Calculated properties

rutile SnO$_2$ in P4$_2$/mnm, substitutional F on the O site adjacent to substitutional Zn on the Sn site, charge 0, spin 1/2, about Cs symmetry, nucleus: Sn with 6 O at 1.99 to 2.16 Å, 2.16 Å from the atom with the most spin by HSE06 (remark: the isotropic part lacks core polarization) → principal ¹¹⁹Sn hyperfine coupling constant of smallest magnitude 114 MHz, principal ¹¹⁹Sn hyperfine coupling constant of intermediate magnitude 119 MHz, principal ¹¹⁹Sn hyperfine coupling constant of largest magnitude 136 MHz
a-Y$_2$Si$_2$O$_7$, reaction Si-O + HF → Si-F + H-O of one molecule with one Si-O bond, lowest found in a search over such bonds by rev-vdW-DF2 on r²SCAN+rVV10 geometries (remark: barely checked against measurements; a learned potential made the glass; probably about 0.2 eV too low, to judge by coupled cluster on molecules; the search is unsure in glasses with a metal; the molecule may have easier ways to react; the attacked bond doesn't fully break) → ΔE‡ (relative to the separated gas molecule and glass) 0.17 eV